According to r2SCAN+rVV10, the reaction P=O + H2 → P(H)-OH of one molecule with one P=O bond in phosphorus-doped oxide (PSG) with 1 P per 8 Si (Si32P4O74 cell) (mean over 3 typical bonds) (remark: barely checked against measurements; the glass is a bond-switching model; probably about 0.2 eV too low, to judge by coupled cluster on molecules) has a transition state energy ETS (referenced to the free gas and pristine glass) of 2.18 eV and an ETS − E(lowest state of the molecule beside the bond) of 2.30 eV.